First-principles data

Within optB88-vdW//rev-vdW-DF2, Al(CH3)3* + ZrI4* → Al(CH3)3I* + ZrI3* on the Al-terminated (110) surface of D0₂₃ ZrAl3 (remark: the same calculation in rev-vdW-DF2 missed its lab check; close to its periodic image, so may depend on the cell's size; the path's real top is probably higher; only an estimate, as no saddle converged) is found to have an E_TS − E_IS, with the reactants adsorbed separately as the initial state of 1.69 eV.

the reaction NH3* + O* → NH2* + OH* on Al/Cu-terminated θ-CuAl2(101) was studied in optB88-vdW//rev-vdW-DF2 (remark: the same calculation in rev-vdW-DF2 missed its lab check; the surface itself rearranges), where its E_TS − E_IS, with the reactants adsorbed separately as the initial state equals 0.73 eV.

the reaction Ru(C2H5)Cp(CO)2* + O* → Ru(C2H4)Cp(CO)2* + OH* on Ru(10-11) was studied in r²SCAN+rVV10//rev-vdW-DF2 (remark: the same calculation in rev-vdW-DF2 missed its lab check; the barrier may be far too high, as the path may not begin at the reactant's lowest pose; only an estimate, as no saddle converged; further bonds break past the saddle), where its E_TS − E_IS, with the reactants adsorbed separately as the initial state equals 1.26 eV.

Within RPBE//rev-vdW-DF2, the reaction Rh(acac)(cod)* + O* → Rh(cod)* + CH3C(O)2CHC(CH3)O* on Rh(111) precovered with 5.1 O per nm² (1.57 nm² cell, acac: acetylacetonate, cod: 1,5-cyclooctadiene) (remark: the barrier may be far too high, as the path may not begin at the reactant's lowest pose; the barrier may be too low, as DFT didn't follow the whole path; DFT didn't follow the whole path) is found to have an E_TS − E_IS, with the reactants adsorbed separately as the initial state of 1.44 eV.